Compound, Case, Functional, Remark, Result
"InGaZnO4 (amorphous, quench rate = 270 K/ps)", "O atom (of a hydroxyl; neighbours Ga at 2.05 Å (which has 5 O), Ga at 2.10 Å (5 O), Zn at 2.18 Å (4 O); H at 0.966 Å; 0.97 Å from the defect) at interstitial H (charge -1; as a hydroxyl; nearest metals Ga at 2.5 Å, Ga at 2.6 Å, Zn at 2.6 Å, Ga at 2.8 Å and Zn at 2.9 Å)", LAK on r2SCAN geometries, "such values missed their lab check; a learned potential made the glass; it may ionize in a larger cell; metals trap two of the electrons, and in HSE06 such forms are almost never as stable as charge +1", ¹⁷O QCC (C_Q) -7.09 MHz; quadrupolar asymmetry 0.52
"In-Ga-Zn oxide (amorphous, 1:1:2 metal atomic ratio)", "O atom (bonded to 2 In and 1 Zn at 1.92 to 2.12 Å), defect-free, quenched sample 2", LAK on r2SCAN geometries, such values missed their lab check; a learned potential made the glass, ¹⁷O QCC (C_Q) 3.92 MHz
"In-Ga-Zn oxide (amorphous, 10:1:1 metal atomic ratio)", "O atom (bonded to 3 In; 3.16 Å from the defect) at interstitial H (charge -1; as H on metal; nearest metals In at 1.9 Å, In at 2.2 Å, In at 2.5 Å, In at 3.4 Å and In at 3.6 Å)", r2SCAN meta-GGA, such values missed their lab check; a learned potential made the glass; usually not the lowest form at this charge; includes a lasting rearrangement of the glass, ¹⁷O QCC (C_Q) 4.54 MHz; quadrupolar asymmetry 0.30
amorphous In-Ga-Zn oxide (In:Ga:Zn = 3:1:2), "O atom (bonded to 1 In and 2 Zn; to 2 In and 2 Zn without the defect; 2.57 Å from the defect) at an O vacancy (charge 0; the missing O was bonded to 3 In and 1 Zn; nearest metals Zn at 1.5 Å, In at 2.0 Å, In at 2.4 Å, In at 2.7 Å and In at 3.4 Å)", r2SCAN meta-GGA, such values missed their lab check; a learned potential made the glass; includes a lasting rearrangement of the glass, ¹⁷O QCC (C_Q) -3.77 MHz; quadrupolar asymmetry 0.88
"In-Ga-Zn oxide (amorphous, 5:1:6 metal atomic ratio)", "O atom (of a hydroxyl; neighbours In at 2.10 Å (which has 4 O), In at 2.26 Å (6 O); H at 0.979 Å; 0.98 Å from the defect) at interstitial H (charge +1; as a hydroxyl; nearest metals Zn at 2.5 Å, Zn at 2.6 Å, In at 2.6 Å, In at 2.6 Å and In at 2.8 Å)", LAK on r2SCAN geometries, "such values missed their lab check; a learned potential made the glass; the sign means little, as η is near 1", ¹⁷O QCC (C_Q) 6.34 MHz; quadrupolar asymmetry 0.99
amorphous In-Ga-Zn oxide (In:Ga:Zn = 5:1:3), "O atom (bonded to 4 In; to 3 In and 1 Zn without the defect; 2.59 Å from the defect) at an O vacancy holding two H (charge 0; as two H on metals; the missing O was bonded to 3 In and 1 Zn; nearest metals In at 2.0 Å, In at 2.5 Å, Zn at 2.5 Å, In at 2.7 Å and In at 2.8 Å)", LAK on r2SCAN geometries, such values missed their lab check; a learned potential made the glass; includes a lasting rearrangement of the glass, ¹⁷O QCC (C_Q) 3.63 MHz
"In-Ga-Zn oxide (amorphous, 1:2:1 metal atomic ratio)", "O atom (bonded to 1 In and 2 Ga; 3.19 Å from the defect) at an O vacancy holding two H (charge +2; as one H on metal and a hydroxyl; the missing O was bonded to 1 In, 2 Ga and 1 Zn; nearest metals Zn at 1.8 Å, In at 2.0 Å, Ga at 2.4 Å, Ga at 2.8 Å and Ga at 3.2 Å)", r2SCAN meta-GGA, such values missed their lab check; a learned potential made the glass; includes a lasting rearrangement of the glass, ¹⁷O QCC (C_Q) 5.42 MHz; quadrupolar asymmetry 0.64
"In-Ga-Zn oxide (amorphous, 2:1:1 metal atomic ratio)", "O atom (bonded to 3 In and 1 Zn; 2.47 Å from the defect) at an O vacancy holding one H (charge +1; as H on metal; the missing O was bonded to 3 In and 1 Zn; nearest metals In at 1.9 Å, In at 2.5 Å, Zn at 2.6 Å, In at 2.7 Å and In at 3.3 Å)", HSE06 on r2SCAN geometries, such values missed their lab check; a learned potential made the glass; includes a lasting rearrangement of the glass, ¹⁷O QCC (C_Q) -3.81 MHz